Simulation summary

According to LDA, a sheet of Fe2SeS (remark: doubtful: the cell and its end members may not have kept one structure) has an energy of mixing from FeS and FeSe as such sheets of -4.935 meV/atom.